solid Fe(C6H6O)(CO)3 (C6H6O has SMILES C=c1ccoc1=C), molecular solid crystallizing in P2/c, primitive cell containing 4 formula units by r2SCAN+rVV10//rev-vdW-DF2 (remark: the same calculation in rev-vdW-DF2 missed its lab check on differences between like compounds) => sublimation energy at 0 K without ZPE 86.5 kJ mol⁻¹, ΔH_subl at T = 298 K 81.1 kJ mol⁻¹
isolated slab with 3 metal-atom layers built from bulk ferroelectric Pca21 ZrO₂ in the (001) orientation, polar along c, each face carrying 2 H₂O per 27 Å² cell, with 1 H⁺ fewer on the positive face and 1 more on the negative face by HSE06 on r2SCAN+rVV10 geometries (remark: not checked against measurements; the bare film is only metastable; sensitive to the arrangement of H) => ionization potential change ΔI compared with the bare slab (bulk valence band top to vacuum level, both faces averaged) -1.44 eV
isolated slab with 5 metal-atom layers built from bulk ferroelectric Pca21 HfO₂ in the (111) orientation, polar c axis, 1×2 supercell, 3 OH⁻ adsorbed on the positive surface and as many H⁺ on the negative surface per 90 Å² cell by r2SCAN+rVV10 (remark: not checked against measurements) => percent change in the distance between cation planes 3 and 4 with respect to the bulk (counting from the positively polarized surface) -0.2 %
polar Pca2₁ HfO₂ containing Be on 3.12% of cation sites together with compensating O-site vacancies on 1.56% of O sites, (001)-oriented film at 0% biaxial strain, single Hf₃₁BeO₆₃ special quasirandom structure, lowest unconstrained polarization-switching path found for 32 formula units by r2SCAN+rVV10 (remark: not checked against measurements) => polarization switching barrier 47.9 meV per formula unit
one Ga atom on free-standing monolayer 1H-WSe2 with a vacancy of one W and three of its Se neighbours (cut from the upper face), where it lands from above by r2SCAN+rVV10 (remark: this method missed its lab check) => atom height above the monolayer mid-plane 2.50 Å
zinc-blende GaAs, interstitial Pd (Pdᵢ) diffusion, path: the lowest for long-range travel, charge 0 by DFT (r2SCAN) (remark: a rival form or path lies close; an unconfirmed saddle; this method missed its lab check) => E_m(ΔV/V_0 = -1.5%, hydrostatic strain) 0.082 eV, E_m(ΔV/V_0 = +1.5%, hydrostatic strain) 0.146 eV, E_m at -2% biaxial (001) in-plane strain, most favourable orientation 0.052 eV, E_m at +2% biaxial (001) in-plane strain, most favourable orientation 0.147 eV, activation energy for migration in the most favorable orientation, uniaxially stressed along [110] to -1% strain 0.092 eV, activation energy for migration in the most favorable orientation, uniaxially stressed along [110] to +1% strain 0.117 eV
the reaction Ru(C6H6)(chd)* → Ru(cyclo[CH2CHCHCHCHCH])(C6H6)* + H* on Ru(10-15) precovered with 1.2 chd per nm², 1.69 nm² cell, chd: 1,3-cyclohexadiene by optB88-vdW//rev-vdW-DF2 (remark: the same calculation in rev-vdW-DF2 missed its lab check on clean surfaces' barriers; DFT didn't follow the whole path; the clean surface's value is doubtful) => ΔE_a,app (covered − clean), with gas-phase reference states 0.63 eV
orthorhombic Sb₂Se₃, Pb-for-Sb substitution, substitutional on Wyckoff letter c (multiplicity 4), selenium coordination number 6, mean neighbour distance 2.95 Å by r2SCAN+rVV10 with HSE06 band edges (remark: spin-orbit coupling matters here, and is left out; this method missed its lab check) => (-/+) level relative to the valence band maximum 0.25 eV, (-/+) level's depth below the conduction band minimum 1.17 eV
Ca,W-codoped polar orthorhombic HfO₂ (Pca2₁) with 6.25% Ca and 6.25% W on the cation sites, zero external stress, single Hf₂₈Ca₂W₂O₆₄ SQS cell, concerted ferroelectric switching via tetragonal geometry by DFT (r2SCAN) (remark: the same calculation in r2SCAN+rVV10 missed its lab check; real films switch at far lower fields) => intrinsic E_c from the steepest slope of the path (forward) 9.3 MV/cm, E_c (intrinsic, max. path slope, backward) 9.1 MV/cm
adsorbate-free Pd(111), C atom (bonded to N and 2 C, and to Pd of the surface) of intact adsorbed aniline, at a coverage of 0.95/nm² by r2SCAN+rVV10 => bonded C–N distance 1.37 Å, smallest bonded C–C distance 1.43 Å, length of the longest carbon–carbon bond 1.45 Å, C–Pd bond length to the surface 2.33 Å, z coordinate relative to the highest non-hydrogen atom of the slab without adsorbate 2.2 Å
gaseous butanethiol (BuSH), C atom (bonded to 2 H and 2 C; the lower in binding energy of 2 such), single molecule in vacuum by all-electron r2SCAN ΔSCF on r2SCAN+rVV10 geometries => E_B(C 1s) − E_B(C 1s of C bonded to 4 H in gas-phase CH₄) -0.20 eV
amorphous InGaZnO₄ with a surface OH density of 6.9 nm⁻², band of the O-H stretch of weakly hydrogen-bonded OH bonded to Ga (one mode per cell) at the reacting site before the step O-H* + AlMe3 → O-AlMe2* + CH4, 1.2 nm² surface cell by DFT (PBEsol) (remark: such values missed their lab check in r2SCAN+rVV10; one small patch, and a learned potential made the glass) => harmonic normal-mode frequency 3478 cm-1